[r²SCAN+rVV10] LiCa2BiO (space group P4/mmm), (100) surface (remark: may be polar): surface formation energy = 1.03 J m-2
[r²SCAN] B4C (space group Cc), (10-1) surface (remark: may be polar): surface formation energy = 2.83 J m-2
[r²SCAN+rVV10] (213̄4) CaMgTe₂ surface (space group R3̄m): surface formation energy = 0.58 J m-2
[r²SCAN] (101̄3) TiAlSi₂C₃N surface (space group P3m1) (remark: may be polar): surface formation energy = 2.77 J m-2